Relaxed structures from a DFT study of one Ne atom in amorphous Zr2Al2O7

They can include metastable forms, forms that only their symmetry keeps from distorting, and reference structures, such as a clean host or a free molecule. Many lattices were held, and may come from another functional. Learned potentials proposed many of the starting structures, and made any amorphous part.

A cell of the film with one added Ne (20 Al, 1 Ne, 70 O and 20 Zr atoms), relaxed in r2SCAN+rVV10:
111
Lattice="10.6867 0.0143 -0.0203 0.0135 10.9245 -0.0034 -0.0197 -0.003 10.4677" pbc="T T T"
O 8.647 0.433 0.121
Al 3.91 2.641 0.071
O 5.676 2.58 0.157
O 5.905 10.419 0.249
O 7.881 3.995 0.346
Zr 2.772 7.773 0.389
O 0.453 0.941 0.647
O 9.495 6.109 0.742
O 1.802 5.718 0.851
Al 9.556 4.271 1.095
O 2.848 2.979 1.461
O 5.029 4.563 1.556
O 1.985 9.998 1.554
Zr 5.37 6.523 1.728
O 7.678 9.62 1.73
O 4.444 8.371 1.827
Zr 6.816 3.064 1.912
Zr 8.813 7.849 1.872
O 10.108 9.509 1.969
Al 6.178 10.521 2.044
Zr 9.145 0.483 2.097
Zr 2.014 1.214 2.174
O 8.994 2.766 2.156
O 7.073 1.099 2.253
O 7.24 6.462 2.331
O 2.077 7.586 2.366
O 10.605 4.561 2.569
Al 1.081 5.974 2.58
Al 0.918 8.913 2.614
O 3.815 0.344 2.89
Zr 3.717 4.071 3.117
O 0.182 1.42 3.197
O 10.512 7.297 3.22
O 5.274 2.618 3.274
O 4.526 6.071 3.502
Zr 3.667 9.28 3.469
Al 10.242 3.112 3.594
O 5.826 9.815 3.62
O 7.165 4.322 3.697
O 2.596 2.399 3.884
O 2.107 5.237 3.878
O 8.058 7.955 3.949
O 1.589 9.501 4.106
O 8.659 10.662 4.105
Al 7.413 6.089 4.152
Zr 4.161 1.427 4.739
Al 7.289 9.532 4.699
O 9.034 2.491 4.893
Al 6.315 3.268 4.874
O 4.6 3.747 5.215
Al 4.489 6.581 5.184
Zr 9.792 7.692 5.218
O 4.05 8.255 5.173
Al 9.481 0.793 5.251
O 0.349 3.844 5.26
O 8.777 5.881 5.424
O 3.406 10.607 5.439
O 6.156 1.553 5.472
O 6.224 6.382 5.512
Al 1.667 5.187 5.646
O 0.561 0.683 5.743
Al 1.572 10.075 5.775
O 0.726 6.638 6.049
O 6.103 9.828 6.15
O 3.391 5.733 6.241
O 8.244 8.772 6.189
O 7.122 3.953 6.314
Zr 9.199 3.993 6.348
O 0.038 9.21 6.278
O 3.224 2.041 6.559
O 8.632 0.369 6.708
Al 4.223 9.474 6.703
Zr 1.255 2.213 6.876
Al 6.91 5.652 7.035
Zr 3.952 3.849 7.233
O 2.39 9.257 7.21
Zr 6.586 0.784 7.33
O 1.843 4.193 7.274
Al 6.765 8.612 7.365
Al 9.281 9.767 7.501
O 10.092 2.797 7.64
O 5.005 8.093 7.663
O 5.446 2.515 7.933
Zr 1.084 7.743 7.862
O 7.342 7.082 7.976
O 4.837 10.79 8.009
O 5.428 5.242 8.078
O 9.766 8.079 8.09
O 8.26 4.862 8.186
O 7.504 9.877 8.467
Al 4.436 6.708 8.574
O 1.322 1.433 8.686
O 7.857 1.922 8.652
O 0.168 5.898 8.66
O 10.355 10.59 8.738
O 2.655 6.628 8.798
Zr 6.794 3.485 9.094
Zr 9.008 6.616 9.209
O 3.33 3.768 9.318
Zr 9.919 1.622 9.395
Zr 1.485 4.714 9.601
Al 4.484 10.671 9.719
O 3.33 9.392 9.784
O 1.036 8.46 9.892
Zr 1.489 10.519 9.892
Ne 6.812 6.068 10.237
O 10.61 3.568 10.276
O 4.573 6.823 10.323
Al 7.615 9.89 10.294
O 3.342 0.946 10.403
O 8.264 8.2 10.359

A cell of the film with one added Ne (20 Al, 1 Ne, 70 O and 20 Zr atoms), relaxed in r2SCAN+rVV10:
111
Lattice="10.6867 0.0143 -0.0203 0.0135 10.9245 -0.0034 -0.0197 -0.003 10.4677" pbc="T T T"
Al 3.895 2.593 0.024
O 8.714 0.364 0.096
O 5.666 2.528 0.155
Zr 2.814 7.553 0.335
O 5.899 10.385 0.283
O 7.671 4.316 0.402
O 0.488 0.993 0.669
O 1.811 5.544 0.789
O 9.559 6.195 0.788
Al 9.407 4.379 1.132
O 2.854 2.944 1.431
O 5.01 4.53 1.536
Zr 5.47 6.459 1.661
O 1.992 10.041 1.697
O 4.389 8.226 1.833
O 7.718 9.662 1.751
Zr 6.756 3.081 1.901
Zr 8.806 7.875 1.897
O 10.148 9.519 1.923
Zr 9.147 0.488 2.087
O 8.922 2.803 2.073
Al 6.215 10.554 2.054
Zr 2.003 1.253 2.222
O 1.971 7.514 2.222
O 7.095 1.116 2.254
O 7.305 6.444 2.351
Al 1.037 5.928 2.481
O 10.505 4.587 2.592
Al 0.908 8.856 2.643
O 3.819 0.371 2.923
Zr 3.703 4.083 3.096
O 0.139 1.444 3.208
O 10.492 7.32 3.24
O 5.265 2.613 3.275
Zr 3.695 9.294 3.416
O 4.576 6.02 3.463
Al 10.169 3.115 3.561
O 5.835 9.813 3.594
O 7.158 4.319 3.69
O 2.071 5.245 3.819
O 2.582 2.426 3.888
O 8.045 7.982 3.961
O 8.693 10.657 4.126
Al 7.421 6.085 4.152
O 1.615 9.366 4.152
Al 7.305 9.541 4.706
Zr 4.146 1.448 4.772
O 9.004 2.492 4.855
Al 6.312 3.259 4.864
Al 4.522 6.575 5.124
O 4.143 8.259 5.088
O 4.601 3.743 5.206
Zr 9.8 7.713 5.21
Al 9.506 0.807 5.275
O 0.361 3.822 5.271
O 8.782 5.902 5.403
O 6.145 1.547 5.486
O 6.243 6.386 5.504
O 3.411 10.611 5.48
Al 1.672 5.225 5.593
O 0.599 0.662 5.782
Al 1.598 10.009 5.79
O 0.687 6.622 6.062
O 6.146 9.833 6.146
O 3.395 5.756 6.169
O 8.291 8.767 6.224
O 7.119 3.961 6.289
Zr 9.168 4.01 6.318
O 0.058 9.19 6.35
O 3.165 2.108 6.543
Al 4.272 9.403 6.636
O 8.649 0.37 6.739
Zr 1.184 2.341 6.839
Al 6.934 5.663 7.019
O 2.463 9.017 7.094
Zr 3.94 3.887 7.221
O 1.835 4.285 7.238
Zr 6.605 0.798 7.361
Al 6.823 8.623 7.379
O 9.925 2.655 7.499
Al 9.362 9.794 7.543
O 5.068 8.082 7.625
O 5.446 2.531 7.912
Zr 1.098 7.663 7.881
Ne 2.428 0.324 8.007
O 5.458 5.238 8.025
O 7.363 7.073 7.998
O 4.9 10.738 8.041
O 8.271 4.853 8.166
O 9.798 8.138 8.26
Al 4.511 6.705 8.538
O 7.561 9.883 8.491
O 0.173 5.855 8.693
O 10.603 10.747 8.682
O 7.823 1.971 8.76
O 2.73 6.62 8.791
O 1.248 2.306 8.867
Zr 6.732 3.546 9.114
O 3.423 3.808 9.304
Zr 8.985 6.593 9.256
Zr 9.912 1.718 9.424
Zr 1.401 4.449 9.515
Al 4.481 10.593 9.737
O 3.317 9.316 9.855
O 1.054 8.388 9.993
Zr 1.468 10.375 10.122
O 10.319 3.632 10.284
O 4.767 6.776 10.26
Al 7.603 9.859 10.31
O 3.315 0.889 10.36
O 8.086 8.111 10.412

A cell of the film with one added Ne (20 Al, 1 Ne, 70 O and 20 Zr atoms), relaxed in r2SCAN+rVV10:
111
Lattice="10.6867 0.0143 -0.0203 0.0135 10.9245 -0.0034 -0.0197 -0.003 10.4677" pbc="T T T"
O 8.678 0.474 0.137
Al 3.91 2.644 0.077
O 5.682 2.588 0.158
O 5.937 10.563 0.26
O 7.771 4.222 0.368
Zr 2.776 7.714 0.369
O 0.492 0.949 0.624
O 1.774 5.685 0.838
O 9.535 6.148 0.763
Al 9.513 4.319 1.093
O 2.849 2.963 1.475
O 5.013 4.499 1.601
O 1.99 10.003 1.556
Zr 5.377 6.451 1.704
O 7.658 9.62 1.707
O 4.439 8.294 1.795
Zr 6.793 3.088 1.909
Zr 8.833 7.867 1.874
O 10.108 9.547 2.016
Zr 9.15 0.509 2.116
O 8.961 2.814 2.101
Al 6.191 10.571 2.052
Zr 2.017 1.201 2.171
O 7.105 1.124 2.294
O 7.25 6.483 2.294
O 2.052 7.572 2.331
O 10.577 4.581 2.571
Al 1.065 5.972 2.57
Al 0.925 8.918 2.612
O 3.837 0.331 2.877
O 0.164 1.454 3.167
Zr 3.708 4.048 3.151
O 10.509 7.312 3.234
O 5.294 2.595 3.293
Zr 3.689 9.262 3.44
O 4.55 6.048 3.508
Al 10.221 3.132 3.582
O 5.825 9.811 3.608
O 7.15 4.346 3.697
O 2.601 2.369 3.903
O 2.102 5.235 3.869
O 8.046 7.953 3.958
Al 7.405 6.109 4.145
O 1.619 9.494 4.097
O 8.642 10.658 4.124
Zr 4.18 1.402 4.745
Al 7.276 9.524 4.709
O 9.018 2.491 4.874
Al 6.325 3.26 4.874
O 4.601 3.729 5.218
O 0.338 3.849 5.246
Al 4.498 6.579 5.185
Zr 9.784 7.69 5.232
O 4.048 8.249 5.158
Al 9.46 0.795 5.266
O 8.763 5.887 5.44
O 3.41 10.595 5.439
O 6.165 1.547 5.497
O 6.233 6.403 5.529
Al 1.669 5.187 5.641
O 0.551 0.68 5.714
Al 1.575 10.072 5.764
O 0.734 6.639 6.04
O 3.403 5.725 6.241
O 8.227 8.763 6.209
O 6.091 9.818 6.159
O 7.124 3.954 6.311
Zr 9.196 3.995 6.347
O 0.034 9.218 6.264
O 3.234 2.019 6.564
O 8.634 0.374 6.737
Al 4.218 9.463 6.707
Zr 1.259 2.207 6.843
Al 6.93 5.662 7.04
Zr 3.954 3.825 7.232
O 2.383 9.267 7.218
O 1.845 4.181 7.252
Zr 6.588 0.794 7.361
Al 6.753 8.604 7.379
Al 9.281 9.755 7.51
O 10.103 2.791 7.62
O 4.984 8.061 7.665
Zr 1.08 7.739 7.853
O 5.45 2.513 7.952
O 9.759 8.041 8.043
O 4.842 10.778 8.02
O 5.442 5.214 8.062
O 7.305 7.078 8.059
O 8.274 4.87 8.169
O 7.5 9.878 8.484
Al 4.415 6.645 8.553
O 1.321 1.422 8.655
O 7.866 1.967 8.684
O 0.157 5.889 8.659
O 10.362 10.564 8.747
O 2.633 6.613 8.769
Zr 6.787 3.534 9.103
Zr 9.008 6.617 9.239
O 3.316 3.754 9.314
Zr 9.943 1.621 9.377
Zr 1.461 4.693 9.591
Al 4.496 10.687 9.735
O 3.383 9.363 9.821
O 1.058 8.452 9.881
Zr 1.513 10.507 9.884
Ne 6.094 8.202 10.137
O 10.545 3.582 10.265
O 4.496 6.571 10.324
Al 7.669 9.943 10.305
O 3.332 0.949 10.391
O 8.477 8.292 10.352

A cell of the film with one added Ne (20 Al, 1 Ne, 70 O and 20 Zr atoms), relaxed in r2SCAN+rVV10:
111
Lattice="10.6867 0.0143 -0.0203 0.0135 10.9245 -0.0034 -0.0197 -0.003 10.4677" pbc="T T T"
O 7.922 8.06 0.013
O 8.664 0.417 0.128
O 3.337 1.062 0.072
O 5.744 2.461 0.147
Al 3.985 2.813 0.182
Zr 2.866 7.685 0.301
O 7.73 4.291 0.392
O 5.923 10.408 0.45
O 0.526 0.865 0.677
O 1.823 5.695 0.834
O 9.533 6.152 0.76
Al 9.519 4.342 1.113
O 4.937 4.409 1.358
O 2.746 3.081 1.452
Zr 5.514 6.358 1.502
O 4.54 8.179 1.675
O 7.761 9.707 1.82
Zr 6.844 3.04 1.912
Zr 8.807 7.864 1.887
O 10.192 9.475 1.864
O 8.992 2.793 2.047
Zr 9.189 0.426 2.103
Zr 2.067 1.226 2.158
O 2.124 10.086 2.213
Al 6.162 10.61 2.21
O 7.284 6.464 2.345
O 2.149 7.603 2.319
O 7.148 1.127 2.422
O 10.657 4.523 2.552
Al 1.113 5.953 2.556
O 4.301 0.263 2.747
Al 0.896 8.814 2.691
Zr 3.702 4.061 3.061
O 10.515 7.188 3.095
O 0.231 1.439 3.155
O 5.272 2.688 3.327
O 4.613 5.963 3.284
Zr 3.809 9.125 3.261
Al 10.263 3.087 3.556
O 7.195 4.316 3.633
O 5.906 9.584 3.645
O 2.73 2.268 3.828
O 2.163 5.283 3.933
O 8.161 7.955 3.957
Al 7.494 6.098 4.128
O 8.719 10.603 4.176
O 0.938 9.021 4.404
Zr 4.247 1.217 4.657
Al 6.261 3.351 4.838
Al 7.34 9.445 4.757
O 9.088 2.47 4.857
O 4.043 7.975 4.926
Al 4.516 6.236 5.052
Zr 9.935 7.807 5.149
O 4.663 4.167 5.182
O 3.279 10.394 5.214
Al 9.474 0.779 5.319
O 0.428 3.807 5.257
O 8.877 5.891 5.322
O 6.268 6.389 5.443
O 6.065 1.632 5.488
Al 1.67 5.234 5.706
O 0.577 0.607 5.776
Al 1.463 9.913 5.803
O 0.64 6.603 6.141
O 7.173 3.98 6.228
O 6.012 9.83 6.169
Zr 9.21 4.045 6.279
O 8.236 8.746 6.251
O 3.238 2.113 6.362
O 3.381 5.842 6.397
Al 4.139 9.078 6.35
O 10.674 9.183 6.586
O 8.627 0.369 6.783
Zr 1.222 2.25 6.823
Al 6.917 5.671 6.984
O 2.421 8.957 7.037
Zr 3.954 3.834 7.215
O 1.834 4.201 7.309
Zr 6.6 0.832 7.399
Al 6.714 8.641 7.427
O 10.039 2.765 7.553
O 4.955 8.076 7.592
Al 9.233 9.748 7.627
Ne 2.871 0.227 7.805
O 5.47 2.606 7.88
O 5.452 5.209 7.99
O 7.265 7.075 8.001
Zr 0.954 7.7 7.983
O 8.252 4.865 8.14
O 5.124 0.04 8.358
Al 4.364 6.628 8.389
O 9.675 8.136 8.438
O 7.533 9.86 8.543
O 7.854 2.027 8.722
O 0.113 5.883 8.74
O 10.436 10.683 8.735
O 1.278 1.698 8.751
O 2.609 6.62 8.856
Zr 6.744 3.575 9.112
O 3.394 3.816 9.315
Zr 8.858 6.572 9.294
Zr 9.879 1.695 9.387
Zr 1.462 4.653 9.593
Zr 1.507 10.631 9.834
O 1.13 8.561 9.954
O 3.344 9.517 9.962
Al 4.541 10.788 9.954
O 4.698 6.728 10.134
O 10.499 3.581 10.267
Al 7.55 9.867 10.388

A cell of the film with one added Ne (20 Al, 1 Ne, 70 O and 20 Zr atoms), relaxed in r2SCAN+rVV10:
111
Lattice="10.6867 0.0143 -0.0203 0.0135 10.9245 -0.0034 -0.0197 -0.003 10.4677" pbc="T T T"
Al 3.933 2.708 0.045
O 8.712 0.481 0.133
O 5.699 2.628 0.136
O 7.778 4.274 0.308
Zr 2.758 7.673 0.312
O 5.943 10.655 0.291
O 0.685 0.811 0.495
O 1.77 5.664 0.778
O 9.527 6.157 0.754
Al 9.521 4.326 1.051
O 2.896 3.023 1.442
O 5.036 4.537 1.577
Zr 5.394 6.48 1.664
O 4.388 8.271 1.728
O 7.651 9.733 1.753
Zr 6.811 3.139 1.892
Zr 8.806 7.905 1.876
O 8.946 2.837 2.045
O 10.14 9.54 1.98
Zr 9.104 0.488 2.123
Zr 2.029 1.219 2.08
Al 6.076 10.701 2.128
O 1.983 7.588 2.234
O 7.243 6.518 2.314
O 7.11 1.185 2.356
O 2.109 10.13 2.363
O 10.622 4.534 2.495
Al 1.038 5.964 2.503
O 4.278 0.349 2.73
Al 0.873 8.864 2.744
O 0.185 1.488 3.028
Zr 3.709 4.085 3.112
O 10.44 7.193 3.132
O 5.304 2.675 3.282
Zr 3.791 9.285 3.388
Al 10.22 3.122 3.51
O 4.538 6.087 3.475
O 5.872 9.643 3.6
O 7.174 4.374 3.679
O 2.628 2.322 3.827
O 2.092 5.275 3.844
O 8.11 7.981 3.956
Al 7.464 6.146 4.138
O 8.637 10.639 4.144
O 1.03 8.973 4.458
Zr 4.193 1.396 4.686
Al 7.295 9.477 4.726
O 9.023 2.497 4.814
Al 6.301 3.292 4.832
Zr 9.922 7.811 5.146
O 4.569 3.737 5.197
O 0.359 3.841 5.19
Al 4.492 6.612 5.161
O 3.962 8.266 5.158
O 3.223 10.571 5.241
Al 9.374 0.812 5.288
O 8.833 5.924 5.366
O 6.141 1.564 5.471
O 6.24 6.44 5.492
O 0.466 0.648 5.642
Al 1.671 5.245 5.622
Al 1.444 10.03 5.804
O 0.689 6.64 6.106
O 6.045 9.838 6.15
O 3.409 5.744 6.231
O 8.21 8.744 6.233
O 7.107 3.976 6.264
Zr 9.176 4.057 6.265
O 3.2 1.995 6.496
O 10.653 9.228 6.525
O 8.553 0.378 6.744
Zr 1.21 2.26 6.651
Al 4.138 9.464 6.681
Al 6.892 5.677 7.011
Zr 3.929 3.801 7.196
O 1.829 4.197 7.209
O 2.33 9.426 7.316
Zr 6.543 0.793 7.351
Al 6.7 8.606 7.374
O 10.064 2.8 7.524
O 4.909 8.06 7.615
Al 9.187 9.749 7.565
O 5.425 2.502 7.936
Zr 0.932 7.756 7.938
O 5.412 5.191 8.008
O 4.784 10.768 8.021
O 8.251 4.884 8.11
O 7.209 7.074 8.066
O 9.645 8.091 8.276
O 1.311 1.515 8.499
Al 4.372 6.62 8.491
O 7.447 9.896 8.502
O 7.851 1.972 8.679
O 0.094 5.915 8.694
O 10.335 10.647 8.683
O 2.586 6.642 8.752
Zr 6.777 3.549 9.066
Zr 9.922 1.641 9.307
O 3.317 3.796 9.273
Zr 8.884 6.587 9.287
Zr 1.438 4.685 9.529
Zr 1.606 10.617 9.528
Al 4.518 10.736 9.762
O 1.086 8.569 9.882
Ne 5.867 8.385 9.975
O 3.358 9.457 9.966
O 10.543 3.545 10.225
O 3.334 1.02 10.324
O 4.506 6.561 10.264
O 8.216 8.231 10.41
Al 7.607 9.974 10.352

A cell of the film with one added Ne (20 Al, 1 Ne, 70 O and 20 Zr atoms), relaxed in r2SCAN+rVV10:
111
Lattice="10.9056 -0.0565 -0.1702 -0.058 10.5838 0.0321 -0.1712 0.032 10.5591" pbc="T T T"
O 3.339 4.972 0.098
O 6.016 6.269 0.209
Zr 4.001 6.942 0.187
Al 2.333 9.426 0.198
Al 7.154 7.523 0.381
O 6.2 3.711 0.469
Zr 9.934 5.496 0.471
O 0.532 4.056 0.658
O 4.07 8.952 0.761
O 8.764 7.167 1.004
O 9.248 0.068 1.1
Zr 7.011 10.358 1.243
O 2.264 6.88 1.323
Zr 5.014 2.079 1.432
Zr 10.396 2.459 1.419
Al 6.09 5.072 1.677
O 3.309 0.95 1.811
Zr 2.074 4.868 1.8
O 7.302 1.738 1.917
O 6.624 8.338 1.892
O 2.069 9.424 2.042
O 9.207 3.989 2.167
O 4.654 5.961 2.266
O 5.482 0.175 2.415
O 3.375 3.368 2.353
O 0.421 0.86 2.461
O 0.152 6.005 2.484
Al 3.867 9.807 2.468
Zr 1.231 7.848 2.822
O 5.809 3.591 2.944
O 7.117 5.991 2.908
Zr 8.476 7.828 2.931
O 10.357 8.788 2.882
Al 9.778 10.511 2.873
O 0.827 3.373 3.105
O 8.099 9.89 3.267
Zr 2.143 1.54 3.359
Al 5.514 7.144 3.378
O 4.183 8.345 3.594
Zr 7.511 2.574 3.685
O 9.454 1.571 3.775
O 2.61 5.601 3.773
Zr 10.336 4.603 3.901
O 3.314 0.014 4.245
Zr 4.176 4.257 4.185
O 9.331 6.595 4.318
O 6.905 7.873 4.46
O 8.419 4.14 4.718
O 6.715 1.144 4.812
O 3.259 2.543 4.762
O 1.632 8.01 4.794
O 5.385 5.889 4.908
O 0.961 0.83 5.236
Al 3.475 9.01 5.211
Zr 7.111 9.774 5.235
Al 10.399 1.694 5.307
Zr 7.525 5.934 5.251
O 0.605 5.794 5.401
Al 2.347 6.399 5.355
Zr 4.66 1.273 5.649
O 5.504 3.254 5.616
O 9.215 9.119 5.598
O 0.026 3.414 5.708
O 5.12 9.791 5.72
Zr 10.503 7.5 5.998
O 3.627 7.44 6.227
O 2.995 4.978 6.293
O 9.339 1.111 6.59
Al 1.755 0.479 6.793
O 9.055 6.232 6.787
O 2.404 9.451 6.799
O 6.956 4.86 6.95
Zr 4.94 5.875 7.092
O 3.282 1.291 7.196
Zr 0.971 4.597 7.189
Al 6.179 3.195 7.296
O 6.338 7.298 7.293
O 7.444 9.748 7.265
Al 9.227 9.955 7.287
O 5.709 1.482 7.502
O 0.973 6.683 7.609
O 10.568 8.775 7.658
O 0.723 1.402 7.93
Al 8.521 4.923 7.921
Al 3.257 8.253 7.884
O 10.097 4.038 7.995
Al 6.348 8.782 8.219
O 7.669 3.012 8.309
O 4.926 4.101 8.268
O 4.659 9.317 8.387
Zr 9.683 2.035 8.489
O 1.969 3.561 8.646
O 4.022 6.707 8.658
O 9.282 0.071 8.934
Zr 4.474 0.671 8.901
Ne 8.642 7.638 8.863
Al 0.556 7.88 9.09
Al 1.766 1.83 9.386
Al 3.562 3.945 9.35
O 2.297 8.177 9.42
O 2.52 0.211 9.583
O 8.173 5.137 9.681
O 6.857 8.954 9.931
Al 7.434 3.52 10.032
O -0.149 6.566 9.976
O 3.606 2.346 10.087
O 5.777 0.94 10.439
O 0.231 1.551 10.381
O 8.887 2.622 10.4
Al 10.194 10.445 10.398
O 0.355 9.168 10.489

A cell of the film with one added Ne (20 Al, 1 Ne, 70 O and 20 Zr atoms), relaxed in r2SCAN+rVV10:
111
Lattice="10.9056 -0.0565 -0.1702 -0.058 10.5838 0.0321 -0.1712 0.032 10.5591" pbc="T T T"
Al 7.334 2.433 -0.051
O 9.079 2.156 0.085
O 3.383 5.048 0.138
Zr 10.392 6.025 0.191
O 6.04 6.212 0.234
Zr 4.092 6.959 0.215
Al 2.598 9.564 0.181
Ne 0.448 10.342 0.232
O 6.172 3.66 0.582
O 0.603 4.44 0.684
O 4.235 9.128 0.77
O 8.733 6.999 1.058
O 8.813 9.93 1.092
Zr 10.625 2.663 1.255
O 2.23 6.961 1.252
Zr 6.712 10.182 1.422
Zr 4.862 2.211 1.569
O 7.245 1.72 1.799
Al 6.095 5.064 1.761
O 3.137 1.041 1.866
Zr 2.171 5.007 1.922
O 2.019 9.441 1.879
O 6.425 8.294 2.021
O 9.218 3.76 2.339
O 4.632 6.012 2.273
O 0.21 0.974 2.393
O 3.461 3.508 2.374
O 0.17 6.15 2.512
O 5.323 0.33 2.561
Al 3.741 9.915 2.579
Al 9.639 10.518 2.783
Zr 8.355 7.849 2.854
Zr 1.231 7.915 2.863
O 7.093 6.02 2.977
O 10.327 8.825 2.95
O 0.93 3.473 3.093
O 5.824 3.611 3.083
O 7.942 9.958 3.261
Al 5.512 7.235 3.377
Zr 1.975 1.55 3.471
Zr 7.695 2.658 3.562
O 4.104 8.401 3.598
O 2.598 5.779 3.851
O 9.358 1.408 3.959
Zr 10.325 4.644 3.951
O 3.175 -0.003 4.235
Zr 4.15 4.361 4.305
O 9.286 6.668 4.291
O 6.884 7.958 4.525
O 3.267 2.558 4.707
O 8.406 4.207 4.74
O 6.688 1.363 4.817
O 1.532 8.096 4.837
O 5.418 5.915 4.938
Zr 7.113 9.951 5.189
O 0.935 0.878 5.262
Zr 7.542 6.023 5.337
Al 3.559 9.093 5.261
Al 10.346 1.725 5.426
O 0.559 5.829 5.485
Al 2.288 6.529 5.529
O 9.215 9.257 5.515
Zr 4.709 1.451 5.677
O 0.01 3.456 5.707
O 5.133 9.948 5.701
Zr 10.529 7.687 5.782
O 5.306 3.46 5.91
O 3.744 7.52 6.199
O 3.033 5.049 6.274
O 9.312 1.137 6.713
Al 1.799 0.526 6.788
O 9.198 6.318 6.789
O 2.517 9.543 6.811
O 7.15 4.745 7.031
Zr 4.9 5.777 7.066
O 3.308 1.379 7.242
O 6.415 7.139 7.213
O 7.44 9.716 7.207
Al 9.223 9.978 7.237
O 1.465 7.067 7.289
Zr 0.84 4.787 7.382
O 5.758 1.511 7.521
Al 6.285 3.231 7.546
O 10.554 8.764 7.55
O 0.739 1.352 7.92
O 9.99 3.862 7.941
Al 8.658 5.028 7.934
Al 3.148 8.184 7.854
Al 6.413 8.638 8.079
O 5.011 4.207 8.412
O 2.09 3.671 8.535
O 4.776 9.246 8.465
Zr 9.698 1.933 8.697
O 3.988 6.74 8.682
O 7.575 2.861 8.762
Al 0.586 7.749 8.819
Zr 4.534 0.645 8.856
O 9.218 10.487 8.98
O 0.257 6.008 9.098
Al 1.856 1.951 9.231
Al 3.616 4.008 9.408
O 2.168 8.338 9.481
O 2.572 0.308 9.561
O 8.481 5.633 9.573
O 7.412 8.431 9.61
O 3.689 2.388 10.093
O 10.402 8.057 10.109
Al 9.026 9.199 10.125
O 0.424 2.153 10.226
O 5.969 0.968 10.348
Al 7.397 6.8 10.318

A cell of the film with one added Ne (20 Al, 1 Ne, 70 O and 20 Zr atoms), relaxed in r2SCAN+rVV10:
111
Lattice="10.9056 -0.0565 -0.1702 -0.058 10.5838 0.0321 -0.1712 0.032 10.5591" pbc="T T T"
Al 7.373 2.538 -0.072
O 9.127 3.003 -0.089
Zr 4.008 7.03 0.138
O 3.448 4.98 0.18
Zr 9.966 5.453 0.332
O 5.952 6.283 0.308
Al 2.349 9.56 0.266
O 6.19 3.706 0.551
O 0.654 4.123 0.613
O 4.116 9.077 0.772
O 9.136 0.022 0.995
O 8.717 6.989 1.03
Zr 6.93 10.076 1.213
Zr 10.529 2.542 1.39
O 2.328 6.898 1.363
Zr 4.988 2.101 1.535
O 7.378 1.794 1.705
Al 6.058 5.07 1.713
O 3.266 0.933 1.808
Zr 2.16 4.904 1.858
O 6.482 8.238 2.029
O 2.079 9.409 2.103
O 0.399 0.859 2.328
O 9.249 3.866 2.33
O 5.5 0.198 2.357
O 3.413 3.34 2.401
O 0.156 5.963 2.427
O 4.625 5.835 2.476
Al 3.873 9.817 2.509
O 10.294 8.753 2.736
Al 9.737 10.467 2.723
Zr 1.163 7.831 2.821
Zr 8.409 7.73 2.866
O 7.118 5.911 2.99
O 0.889 3.376 3.052
O 5.831 3.506 3.059
O 8.05 9.829 3.13
Zr 2.128 1.519 3.364
Al 5.543 7.178 3.385
Zr 7.675 2.627 3.532
O 4.187 8.358 3.634
O 9.421 1.388 3.732
Zr 10.397 4.657 3.936
O 2.472 5.557 3.93
O 3.398 0.05 4.248
Zr 4.191 4.312 4.241
O 9.39 6.584 4.29
O 6.958 7.866 4.543
O 6.738 1.254 4.708
O 8.507 4.115 4.75
O 3.199 2.568 4.791
O 1.309 7.843 4.814
O 5.413 5.894 5.004
O 0.945 0.715 5.123
Zr 7.182 9.853 5.136
Al 10.33 1.496 5.25
Zr 7.552 5.894 5.252
Al 3.67 9.053 5.262
O 0.069 3.192 5.526
O 9.29 9.332 5.541
Zr 4.727 1.364 5.628
Al 2.172 6.388 5.563
O 5.228 9.852 5.714
O 5.376 3.362 5.784
O 0.485 5.622 5.821
Zr 10.521 7.665 6.036
O 3.604 7.422 6.177
O 2.9 4.925 6.425
Al 1.833 0.522 6.642
O 9.214 1.202 6.578
O 2.493 9.523 6.678
O 8.98 6.503 6.762
Zr 1.108 3.996 7.03
O 7.133 4.739 6.991
Zr 4.908 5.849 7.132
O 3.32 1.316 7.18
O 7.394 9.681 7.197
Al 9.111 10.052 7.301
Al 6.208 3.214 7.435
O 5.733 1.473 7.473
O 6.316 7.175 7.463
O 1.26 7.375 7.471
O 0.73 1.597 7.661
Al 2.988 8.161 7.831
O 10.353 8.879 7.769
O 10.072 4.129 7.898
Al 8.603 5.233 7.903
Al 6.303 8.755 8.192
O 4.948 4.151 8.341
O 4.622 9.311 8.402
Zr 9.441 2.206 8.474
O 7.506 2.803 8.633
O 3.894 6.717 8.646
O 2.139 3.357 8.759
O 9.135 0.234 8.907
Zr 4.513 0.673 8.878
Ne 1.534 5.563 8.973
Al 0.526 8.096 9.112
Al 1.583 1.757 9.244
Al 3.688 3.868 9.509
O 8.161 5.702 9.512
O 2.297 8.285 9.547
O 2.498 0.319 9.574
O 10.677 6.688 9.764
O 6.965 8.687 9.859
O 0.093 1.618 10.227
O 3.965 2.296 10.208
O 6.124 0.963 10.28
Al 7.274 7.024 10.338
Al 10.085 10.515 10.318
O 0.361 9.35 10.483
